Compound & Space group & Case & Functional & Remark & Result \\
\hline
Cd$_{3}$Ga$_{3}$Sb$_{3}$SeS$_{2}$ & Cm, no. 8 & - & MACE-MPA-0 (machine-learned potential) & - & polycrystalline shear modulus in the Voigt-Reuss-Hill approximation 19.37 GPa; Hill-averaged Young's modulus 50.92 GPa; ω$_{max}$(Γ) of the simulation cell 258.6 1/cm; ΔE$_{mix}$ vs. R3m CdGaSbSe and R3m CdGaSbS -1.659 meV atom⁻¹; Hill-averaged Poisson ratio 0.315; longitudinal wave speed c$_{L}$ in a polycrystal 3.748 km/s \\
RbKZnSn & P2$_{1}$/m, no. 11 & +1.2% biaxial strain in the (001) plane & HSE06 & - & lattice parameter along the a axis 6.880 Å; b-axis lattice constant 6.575 Å; unit-cell edge length c 7.149 Å; ρ 3.315 g/cm³; average nearest-neighbor distance 3.194 Å; minimum distance from Rb to its nearest neighbors 3.810 Å \\
GePb$_{2}$SiC$_{3}$Sn & P1, no. 1 & - & r2SCAN & - & volume 18.1 Å3/atom \\
LaIr$_{2}$B$_{2}$ & Fddd, no. 70 & - & HSE06 & - & electronic density of states near the Fermi level (within about 0.2 eV) 0.324 states/eV per atom \\
KLuTe2 & R-3m & - & PBEsol+U & - & calculated band-gap energy 1.15 eV \\
MgCd$_{3}$S$_{2}$Te$_{2}$ & Cm, no. 8 & - & r2SCAN50 & - & calculated E$_{g}$ (direct) 4.011 eV \\
Nb$_{3}$Rh$_{2}$Pt & P4/mmm, no. 123 & - & r2SCAN+SOC & - & volume 15.8 Å3/atom \\
Ir$_{2}$MnGa & P4/mmm, no. 123 & on the lattice of Ir2ZnGa & mBEEF & - & electronic density of states near the Fermi level (within about 0.2 eV) 0.537 states/eV per atom; average band velocity magnitude at E$_{F}$ 3.587 10⁵ m/s; spin polarization ratio near the Fermi energy 82.87 %; max. atomic spin moment m$_{s}$ 3.799 Bohr magnetons \\
Zn2Si2PAs3 & C2 & +3% biaxial strain in the (001) plane & PBEsol & - & strain energy E$_{s}$ 16.61 meV atom⁻¹; average in-plane stress (tensile positive) 4.158 GPa \\
BaPdGe$_{3}$ & I4mm, no. 107 & -1% uniaxial strain along [110] & PBEsol & - & volume 21.0 Å3/atom \\
Co$_{8}$Sn & I4/mmm, no. 139 & - & LDA & - & electronic density of states near the Fermi level (within about 0.2 eV) 1.089 states/eV per atom; spin polarization ratio near the Fermi energy -55.63 %; max. atomic spin moment m$_{s}$ 1.410 Bohr magnetons \\
HgZn$_{4}$Te$_{5}$ & I$\bar{4}$m2, no. 119 & +3.6% shear strain between [100] and [001] & r2SCAN & - & strain energy E$_{s}$ 3.566 meV atom⁻¹; shear stress 1.063 GPa \\
K$_{2}$V$_{2}$Br$_{5}$Cl & Amm2, no. 38 & - & BLYP+U & not the ground state & max. atomic spin moment m$_{s}$ 2.709 Bohr magnetons \\
CaLaRu$_{2}$Sn$_{2}$ & P4mm, no. 99 & +4.5% biaxial strain in the (001) plane & rev-vdW-DF2 & - & volume 26.5 Å3/atom \\
CaInAlCl$_{2}$F$_{4}$ & C2, no. 5 & - & r2SCAN & - & average electronic part of the relative permittivity 2.659; zero-frequency electronic refractive index (directional average) 1.631 \\
CuCd$_{2}$As$_{2}$O$_{8}$ & P$\bar{1}$, no. 2 & - & rev-vdW-DF2+U & - & net spin moment 0.08 μB/atom \\